Simulation summary

1. orthorhombic CuLi₂O₂(010) surface (space group Immm), slab thickness = 7.4 Å: DFT-PBE ionization potential 4.01 eV
2. orthorhombic NaSbSeTe (space group Pmn2₁), atomically thin sheet, 2 monolayers: hybrid DFT (HSE06) (remark: doubtful: the gap is so narrow that the bands may be crossed or inverted) calculated smallest direct gap 0.131 eV
3. Sm-type Li(112̄0) surface, slab thickness = 4.6 Å: DFT (r2SCAN) density of states within about 0.4 eV of the Fermi level 0.489 states/eV per atom
4. orthorhombic KNNaPPb (space group Pmm2): PET-MAD-S 1.6 (machine-learned potential) volume 26.2 Å³ per atom
5. orthorhombic ordered NiGe₀.₅Si₀.₅(010) surface (space group Pmn2₁), slab thickness = 15.7 Å: DFT-PBEsol surface energy 1.96 J/m²
6. rhombohedral CNZr₂ (space group R3̄m): DFT (r2SCAN) density of states within about 0.4 eV of the Fermi level 0.233 states/eV per atom
7. orthorhombic NbSe₈W₃ (space group Pmm2), V_Se⁰ (site 1 of 4), 24-atom supercell, referenced to the pure elements: PET-MAD-S 1.6 (machine-learned potential) (remark: doubtful: it includes the strain energy of another functional's geometry) formation energy 3.35 eV
8. Ta2NbVO10 (space group Pm): DFT (r2SCAN) (remark: doubtful: the cell and its end members may not have kept one structure) energy of mixing from TaNbO5 and TaVO5 in the Pmc21 structure 9.610 meV/atom
9. rock-salt MgS (space group Fm-3m), (110) surface, 11.0 Å film: PW91 (remark: doubtful: it includes the strain energy of another functional's geometry) surface energy 0.89 J/m²
10. tetragonal GeO₆Pb₂Zr (space group I4mm), N_O (site 3 of 3), with 8.33% nitrogen: mBJ calculated widest gap near the Fermi level 1.862 eV, calculated gap between filled and empty levels 0.000 eV
11. trigonal GePb (space group P3m1), Ag_Pb (site 1 of 3), sublattice concentration 1/12: DFT-PBEsol lattice constant a 3.891 Å, lattice constant c 11.76 Å, mean distance from the doped site to its 13 nearest neighbours 3.435 Å, change in volume per atom -2.116 %
12. monoclinic NbS₈Sn₂W (space group Cm): PET-OMAD-S (machine-learned potential) (remark: doubtful: it includes the strain energy of another functional's geometry) formation energy -0.45 eV per atom
13. tetragonal FeMoNiPt (space group P4mm): DFT-PBE lowest optical phonon at the zone centre (negative if imaginary) 109.5 cm⁻¹
14. wurtzite CSi(101̄0) surface, hydrogen-terminated film, 8.0 Å thick: DFT (LDA) surface energy relative to the bulk and H2 molecules -0.106 J/m²
15. tetragonal NbPdY (space group I4mm): DFT-PBEsol (remark: without LO-TO splitting) highest zone-center phonon frequency 201 cm⁻¹
16. tetragonal AlCoCu (space group I4mm): DFT-PBE elastic constant C33 183.3 GPa, elastic constant C44 117.8 GPa, Poisson's ratio (Hill average) 0.297, longitudinal speed of sound in a polycrystal 6.049 km/s, transverse speed of sound in a polycrystal 3.249 km/s, elastic Debye temperature 472.0 K
17. trigonal GaIn₂N₉Sc₆ (space group P3̄1m), V_N⁰ (site 3 of 3), 36-atom supercell, referenced to the pure elements: DFT-PBE formation energy 3.73 eV
18. Co2NiSi6 (space group P-3m1), (11-20) surface, 3.8 Å film: DFT (r2SCAN) work function 4.78 eV
19. wurtzite HgSe(101̄0) surface, slab thickness = 15.1 Å: DFT-PBEsol (remark: doubtful: the gap is so narrow that the bands may be crossed or inverted) calculated smallest direct gap 0.096 eV [experimental value: bulk HgSe (F-43m): band gap = 0.0 eV (zero-gap material)]
20. tetragonal ordered GaSb₀.₅P₀.₅ (space group P4̄m2): DFT-PBE volume 25.4 Å³ per atom
21. rhombohedral Al₂CTe(112̄0) surface (space group R3m), slab thickness = 9.1 Å: PBE+D3(BJ) (remark: doubtful: it includes the strain energy of another functional's geometry) surface energy 0.67 J/m²
22. tetragonal LaNbO₄(001) surface (space group I4₁/a), slab thickness = 8.8 Å: DFT-PBE mean distance to the nearest neighbour 1.963 Å, distance between the film's outermost nuclei 7.637 Å, shortest distance between two atoms 1.832 Å
23. zinc-blende GaP(110) surface, slab thickness = 9.6 Å: DFT (LDA) electron affinity 4.59 eV [experimental value: electron affinity = 3.45 eV (single crystal, (110) face, cleaved surface, approximate preliminary value, photoemission)]
24. InAl3As4 (space group Amm2): PET-OMat-S (machine-learned potential) volume 24.9 Å³ per atom
25. Sr4MgZnN4 (space group Cmmm), (100) surface, 5.4 Å film: DFT-PBEsol ionization potential 2.94 eV
26. SnPb2Si3Ge6 (space group P31m): DFT-PBEsol (remark: without LO-TO splitting) highest zone-center phonon frequency 338 cm⁻¹
27. trigonal Ge₆S₃Se₂Te (space group P3m1), Al_Ge (site 6 of 6), with 16.7% aluminum: DFT-PBEsol lattice constant a 3.809 Å, lattice constant c 19.87 Å, mean distance from the doped site to its 6 nearest neighbours 2.688 Å, change in volume per atom -1.426 %
28. tetragonal NiPd (space group P4mm), Ag_Pd (site 2 of 3), with 16.7% silver: DFT-PBEsol (remark: doubtful: the average over energy may be far from the value at the Fermi level itself, and can even change the other way) spin polarisation near the Fermi level -55.09 %
29. C15 Ni₂Zr, Fe_Ni, with 6.25% iron: DFT-PBEsol lattice constant a 6.867 Å, mean distance from the doped site to its 6 nearest neighbours 2.427 Å, change in volume per atom -0.208 %
30. half-Heusler FeSbTa: DFT (r2SCAN) volume 17.3 Å³ per atom
31. monoclinic Nb₂O₁₆SbTaY₄ (space group C2): SevenNet-0 (machine-learned potential) formation energy -2.99 eV per atom
32. cubic FeMn (space group Pm3̄m), Ni_Mn, with 25% nickel: DFT-PBEsol density of states within about 0.4 eV of the Fermi level 1.528 states/eV per atom, spin polarisation near the Fermi level 20.82 %, net spin moment of the cell 12.94 μB, largest spin moment on one atom 1.994 μB